First-principles data

Compound & Symmetry & Case & Theory & Remark & Result \\
\hline
MgS₂SeZn₂ & #156 & chlorine-for-sulfur substitution (site 4 of 4), 1 in 16 & GGA-PBEsol & doubtful & total spin magnetic moment of the cell 0.439 μB; maximum site-projected spin moment 0.021 μB \\
In₃N₆Sc₂Y & #47 & silicon-for-nitrogen substitution (next to 4 In and 2 Sc), 1 in 24 & GGA-PBEsol & - & total spin magnetic moment of the cell 0.926 μB; maximum site-projected spin moment 0.282 μB \\
HfVSi2O7 & C2 & Se substituting for O (site 1 of 4), 1 in 21 & r2SCAN+D3(BJ)-ATM & - & total spin magnetic moment of the cell 9 μB; maximum site-projected spin moment 2.395 μB \\
Co2FeAl & Fm-3m & Zn substituting for Co, 1 in 16 & BEEF-vdW & doubtful & total spin magnetic moment of the cell 38.91 μB \\
germanium disulfide & #122 & aluminum-for-germanium substitution, 10% Al & GGA-PBEsol & doubtful: the moment doesn't fit the electron count, so bands are partly filled on this k-mesh & total spin magnetic moment of the cell 0.706 μB; maximum site-projected spin moment 0.048 μB \\
AlO₆Sc₂V & #146 & zirconium-for-vanadium substitution, 1 in 4 & r2SCAN+rVV10 & - & total spin magnetic moment of the cell 7 μB; maximum site-projected spin moment 1.788 μB \\
rhombohedral lanthanum gallate & - & gadolinium-for-lanthanum substitution, 1 in 8 & MGGAC & - & total spin magnetic moment of the cell 7 μB; maximum site-projected spin moment 6.799 μB \\
magnesium orthosilicate & #164 & beryllium-for-silicon substitution, 1 in 6 & PBEsol+U & - & total spin magnetic moment of the cell 1.999 μB; maximum site-projected spin moment 0.414 μB \\
ordered Cs₀.₄Li₀.₆Br & #12 & tellurium-for-bromine substitution (4-fold site), 1 in 15 & LDA & - & total spin magnetic moment of the cell 1 μB; maximum site-projected spin moment 0.371 μB \\
CCs & #157 & neutral cesium vacancy (site 1 of 2), 36-atom cell & GGA-PBEsol & doubtful: the moment doesn't fit the electron count, so bands are partly filled on this k-mesh & total spin magnetic moment of the cell 0.510 μB; maximum site-projected spin moment 0.044 μB \\
rock-salt yttrium nitride & #225 & lead-for-yttrium substitution, 1 in 16 & r²SCAN & doubtful & total spin magnetic moment of the cell 0.926 μB; maximum site-projected spin moment 0.171 μB \\
SrMoF6 & R-3 & O substituting for F, 16.7% O & HISS & - & total spin magnetic moment of the cell 1 μB; maximum site-projected spin moment 0.539 μB \\
Cu₂O₂Sr & #141 & iridium-for-strontium substitution, 25% Ir & optB86b-vdW & - & total spin magnetic moment of the cell 2.963 μB; maximum site-projected spin moment 1.498 μB \\
Al₅As₄In₂P₃ & #160 & silicon-for-phosphorus substitution (next to 4 Al), 1 in 9 & GGA-PBEsol & doubtful: it relaxed to a cell whose proportions differ from the given one's by over 8% & total spin magnetic moment of the cell 0.961 μB; maximum site-projected spin moment 0.132 μB \\
2H-CuO₂Y & - & iridium-for-copper substitution, 12.5% Ir & mBEEF & - & total spin magnetic moment of the cell 2 μB; maximum site-projected spin moment 1.521 μB \\
cesium strontium fluoride & #127 & neutral cesium-on-strontium antisite, 40-atom cell & GGA-PBEsol & - & total spin magnetic moment of the cell 1 μB; maximum site-projected spin moment 0.164 μB \\
L12 trinickel aluminide & - & niobium-for-aluminum substitution, 1 in 8 & HISS & doubtful & total spin magnetic moment of the cell 5.224 μB \\
cesium tetrachloromanganate(II) & #12 & bismuth-for-manganese substitution, 1 in 4 & r²SCAN & - & total spin magnetic moment of the cell 4.001 μB; maximum site-projected spin moment 4.518 μB \\
Co₄Rh₃ & #160 & ruthenium-for-cobalt substitution (site 3 of 4), 25% Ru & GGA-PBEsol & doubtful: two programs disagree under PBEsol & total spin magnetic moment of the cell 4.855 μB \\
CrAuSe4 & P2/m & Ta substituting for Cr, 1 in 4 & r2SCAN+rVV10 & doubtful: the moment doesn't fit the electron count, so bands are partly filled on this k-mesh & total spin magnetic moment of the cell 2.659 μB; maximum site-projected spin moment 2.977 μB \\
C₂MgMnO₆ & #148 & neutral manganese vacancy, 40-atom cell & GGA-PBEsol & - & total spin magnetic moment of the cell 13 μB; maximum site-projected spin moment 3.900 μB \\
B₂BaO₇Sb₂ & #155 & hafnium-for-antimony substitution, 1 in 8 & r²SCAN & doubtful: the moment doesn't fit the electron count, so bands are partly filled on this k-mesh & total spin magnetic moment of the cell 0.778 μB; maximum site-projected spin moment 0.013 μB \\
ordered GaSe₀.₅S₀.₅ & #187 & mercury-for-gallium substitution (site 2 of 4), 1 in 24 & r2SCAN+rVV10 & doubtful & total spin magnetic moment of the cell 0.125 μB; maximum site-projected spin moment 0.012 μB \\
KMnF2Cl2 & C2/m & neutral K vacancy, 24-atom cell & r²SCAN & not the ground state & total spin magnetic moment of the cell 15 μB; maximum site-projected spin moment 3.253 μB \\
stishovite (SiO2) & P42/mnm & Ir substituting for Si, 1 in 16 & optB86b-vdW & - & total spin magnetic moment of the cell 0.999 μB; maximum site-projected spin moment 0.593 μB \\
Cs₂S₄Zn₃ & #72 & neutral zinc vacancy (site 1 of 2), 36-atom cell & r²SCAN & - & total spin magnetic moment of the cell 2 μB; maximum site-projected spin moment 0.294 μB \\
AcCFN₂ & #11 & neutral carbon interstitial, 40-atom cell & TM & doubtful: the run may have ended in a false, metastable or unconverged electronic or spin state & total spin magnetic moment of the cell 0.000 μB; maximum site-projected spin moment 0.017 μB \\
Bi₂GeTe₄ & #166 & rhenium-for-bismuth substitution, 1 in 8 & r2SCAN+rVV10 & - & total spin magnetic moment of the cell 2 μB; maximum site-projected spin moment 1.347 μB \\
MnFe2Al & I4/mmm & Mg substituting for Mn, 1 in 8 & N12 & doubtful: the moment doesn't fit the electron count, so bands are partly filled on this k-mesh & total spin magnetic moment of the cell 1.161 μB; maximum site-projected spin moment 2.054 μB \\
trirutile O₆Ta₂V & - & antimony-for-vanadium substitution, 1 in 4 & GGA-PBEsol & not the ground state; doubtful: the moment doesn't fit the electron count, so bands are partly filled on this k-mesh & total spin magnetic moment of the cell 8.984 μB; maximum site-projected spin moment 1.959 μB \\
eulytine (bismuth orthosilicate) & - & cobalt-for-bismuth substitution, 1 in 8 & r²SCAN & - & total spin magnetic moment of the cell 4 μB; maximum site-projected spin moment 2.895 μB \\
copper metasilicate & #51 & lithium-for-copper substitution, 1 in 8 & r²SCAN & not the ground state & total spin magnetic moment of the cell 6 μB; maximum site-projected spin moment 0.695 μB \\